Computed values

| Compound | Symmetry | Case | Method | Remark | Lattice thermal conductivity at 300 K (1e17 defects/cm³) [W/(m K)] | Lattice thermal conductivity at 300 K (1e18 defects/cm³) [W/(m K)] | Lattice thermal conductivity at 300 K (1e19 defects/cm³) [W/(m K)] | Lattice thermal conductivity at 300 K (1e20 defects/cm³) [W/(m K)] | Lattice thermal conductivity at 300 K (1e21 defects/cm³) [W/(m K)] |
|---|---|---|---|---|---|---|---|---|---|
| beta-Ga2O3 | C2/m | Cr on Ga's site, octahedral Ga site, neutral, 3 unpaired electrons, averaged over directions | PBEsol (partly with r2SCAN force constants) + T-matrix and Boltzmann transport | the same calculation in r2SCAN missed its lab check; leaves out scattering by the defect's spin or reorientation | 17.0 | 17.0 | 16.9 | 16.5 | 14.1 |